## Al3Co2Fe7 [Immm, No. 71], Immm configuration, 33% heteroatomic pairs
EAM (force field) results
energy relative to the Immm order with 67% unlike pairs: -21.71 meV/atom